First-principles data

| formula | system | functional | remark | log10 of the rate constant of molecular desorption in s⁻¹ (250 °C) | log10 of the rate constant of molecular desorption in s⁻¹ (400 °C) |
|---|---|---|---|---|---|
| amorphous SiO2 with 4.1 OH/nm² | TiI4 adsorbed on a full inhibitor layer of (dimethylamino)trimethylsilane (bound by SiMe3(NMe2) + H* → SiC3H9* + C2H7N; 2.8 per nm²), less one molecule per cell,, surface cell area 1.45 nm² | transition-state theory on optB88-vdW//r2SCAN+rVV10 | not checked against measurements; one patch of a glass that a learned potential made; the slab has a lower form; with estimated vibrations | 11.3 | 12.7 |